Simulation summary

Rb2B10O14(OH)4·H2O [No. 2], neutral O vacancy (VO) | r²SCAN | total magnetic moment change ΔM upon vacancy formation: 0.00 μB